optB88-vdW//rev-vdW-DF2 predicts that SiH₃ on F-precovered Mo(110) (7.1 F/nm²) (slab area 1.12 × 10⁻¹⁴ cm² per cell) (remark: the same calculation in rev-vdW-DF2 missed its lab check on clean surfaces; the layer rearranges into a higher form than its reference, and a lower one may exist; an adsorbed state may be short-lived) has a formation energy relative to SiH₄(g) and H₂(g) of -1.36 eV and an adsorption energy difference from the bare surface (positive if weaker) of 0.59 eV.

RPBE//rev-vdW-DF2 gives cyclo[C(CH2CH3)CHCH(O)CHCH] adsorbed on Ru(10-11) (remark: the same calculation in rev-vdW-DF2 missed its lab check) an E_form (ref. CH₄(g), H₂O(g), H₂(g)) of 7.92 eV.

HSE06 predicts that molecular N₂ at an interstitial site in a-InGaZnO₄ with a reduced density of 5.24 g/cm³ (located by a void, where at net charge 0 it sits as N₂ in molecular form, one N free of metal bonds and the other forming a 2.41 Å Zn–N bond, electron chemical potential at the CBM, referred to gaseous N₂) (remark: a learned potential made the glass; not checked against measurements; without dispersion; one site in one model) has a charged-state formation energy (q = 0) of 0.05 eV.